DFT results

We ran r²SCAN+rVV10 on tetragonal Sr2NiO3Cl (P4/nmm, #129) and found that its magnetization M is 0.1 Bohr magnetons per atom.
When NbCo4Ge5 (P4/mmm) is calculated with r2SCAN meta-GGA, the magnetization M is 0.4 Bohr magnetons per atom.
We ran WC on WMo2Co2 (I4mm) and found that its magnetization M is 0.4 Bohr magnetons per atom.
When trigonal AuBiCo6In4 (P3m1, #156) is calculated with r2SCAN meta-GGA, the magnetization M is 0.8 Bohr magnetons per atom.
When YMnNi4 (F-43m) is calculated with rMS-RPBEl, the magnetization M is 0.9 Bohr magnetons per atom.
We ran DFT-LDA on tetragonal Fe2ZnSi (P4/mmm, #123) (+1.5% uniaxial strain along [001]) and found that its magnetization M is 0.3 Bohr magnetons per atom.
We ran HSE03 on FeCoPd4Ni10 (C2/m) (-1% uniaxial strain along [010]) and found that its magnetization M is 0.9 Bohr magnetons per atom.
We ran HSE06 hybrid DFT on tetragonal Sr3Li2Fe2O5Se2 (I4/mmm, #139) and found that its magnetization M is 0.7 Bohr magnetons per atom.
We ran HSE06 hybrid DFT on monoclinic FeInO4 (P21/c, #14) (on the lattice of RuInO4) and found that its magnetization M is 0.5 Bohr magnetons per atom.
We ran HSE06 hybrid DFT on rhombohedral Hf3CrN4 (R-3m, #166) and found that its magnetization M is 0.2 Bohr magnetons per atom.
We ran r2SCAN meta-GGA on orthorhombic Mn5Cu (Cmmm, #65) and found that its magnetization M is 0.0 Bohr magnetons per atom.
When Mn4NiIr3 (I4/mmm) is calculated with rMS-RPBEl, the magnetization M is 2.1 Bohr magnetons per atom.
We ran DFT-LDA on tetragonal NaLi2MoO4 (I-42m, #121) and found that its magnetization M is 0.1 Bohr magnetons per atom.
We ran N12 on orthorhombic MnMoAs2 (Pmn21, #31) (spins up-down-up-down) and found that its magnetization M is 0.0 Bohr magnetons per atom.
We ran r2SCAN meta-GGA on tetragonal iron digermanide (I4/mcm, #140) (+2% uniaxial strain along [100]) and found that its magnetization M is 0.6 Bohr magnetons per atom.
When rhombohedral Hf2Mn3Fe (R-3m, #166) is calculated with DFT (PBEsol), the magnetization M is 0.5 Bohr magnetons per atom.
We ran r2SCAN meta-GGA on Ta2CrGe3C6 (P3m1) (on the lattice of Ta2TiGe3C6) and found that its magnetization M is 0.2 Bohr magnetons per atom.
We ran DFT (PBEsol) on orthorhombic Fe5Pd6Ge (Immm, #71) and found that its magnetization M is 1.3 Bohr magnetons per atom.
We ran r2SCAN meta-GGA on Mn2O3 (R-3c) (remark: doubtful: this method may have relaxed the cell to another structure than the given one) and found that its magnetization M is 0.4 Bohr magnetons per atom.
When cubic FeIr3 (Pm-3m, #221) is calculated with r2SCAN meta-GGA, the magnetization M is 0.9 Bohr magnetons per atom.
We ran MS2 on D019 Fe3Ge (P63/mmc, #194) (-3.6% biaxial strain in the (0001) plane) and found that its magnetization M is 1.6 Bohr magnetons per atom. Experimentally, unstrained Fe3Ge (Ni3Sn type (D019), P63/mmc) has a saturation moment per atom of 1.65 μB (extrapolated to 0 K).
We ran LDA+U+SOC on tetragonal SmBi2O4Cl (P4/mmm, #123) and found that its magnetization M is 0.6 Bohr magnetons per atom.
When PuSn2 (Cmmm) is calculated with MS1, the magnetization M is 0.0 Bohr magnetons per atom.
We ran DFT (PBEsol) on triclinic C12H16Cl2CuN4O2 (P-1, #2) and found that its magnetization M is 0.0 Bohr magnetons per atom.